First-principles data

[DD-PBE0 on HSE06 geometries] cubic diamond (C), S–S complex (S_C–S_C), charge +1, spin 1/2, about C2h symmetry, nucleus: C with 3 C at 1.51 to 1.55 Å and 1 S at 1.73 Å, 1.73 Å from the atom with the most spin, mean of 4 alike: carbon-13 contact hyperfine coupling = 104 MHz, dipolar ¹³C hyperfine coupling constant T (A∥ = a_iso + 2T) = 9.66 MHz, spin density integrated over the atom's Voronoi cell = 0.089 electrons
[DD-PBE0 on HSE06 geometries] 4H-SiC (P63mc), Al on Si's site next to C on Si's site, 4H polytype, charge 0, spin 1/2, on the quasi-cubic site of Si and the quasi-cubic site of Si, about C1 symmetry, nucleus: C with 3 Si at 1.85 to 1.87 Å and 1 Al at 1.96 Å, 3.26 Å from the atom with the most spin: carbon-13 contact hyperfine coupling = 7.79 MHz, dipolar ¹³C hyperfine coupling constant T (A∥ = a_iso + 2T) = 9.75 MHz, spin density integrated over the atom's Voronoi cell = 0.090 electrons